According to DFT (PBE), a (100)-oriented surface of AgCuNiSn (Pmn21, No. 31) (4.5 Å thick film) (remark: doubtful) has a D(E) averaged from about 0.2 eV below to about 0.2 eV above E_F of 0.648 states/eV per atom.